Crystal	Functional	Remark	log10 of the rate per molecule in s⁻¹ at a co-reactant partial pressure of 100 Pa and 300 °C
the gas-phase reaction Nb(NMe2)5 + HF → NbF(NMe2)4 + HNMe2	transition-state theory on PBE0-D3(BJ)	not checked against measurements; the reactants first form a complex; the barrier from the reactants' complex may be much higher; at the collision or kT/h limit	6.9